Simulation summary

Task: estimate the PET-OMAD-S+D3(BJ) (machine-learned potential) result for tetragonal Ag4TiTe4 in I-42m.
Answer: ΔHf -0.09 eV atom⁻¹

Q: What does DFT-r2SCAN give for rhombohedral Ga2B2AsSb3 in R3m (remark: without LO-TO splitting)?
A: The highest phonon wavenumber at q = 0 (without LO–TO splitting) is 599 cm-1.